Calculated properties

According to DFT-r2SCAN, K3Ag3Sb2 [R-3m, #166] has a lattice parameter a of 6.147 Å and a lattice parameter c of 22.80 Å.